Computed values

Compound  System  Method  Remark  ECoN in cation layer 1 from the surface (mean of both sides)  ECoN in cation layer 2 from the surface (mean of both sides)  ECoN in cation layer 3 from the surface (mean of both sides)  ECoN in cation layer 4 from the surface (mean of both sides)
free-standing (011) slab of monoclinic (P21/c) HfO2 with 8 cation layers  per face and per 37 Å² cell: 1 O exchanged, each for 2 Cl  r²SCAN+rVV10  not checked against measurements  5.7  6.4  6.8  6.7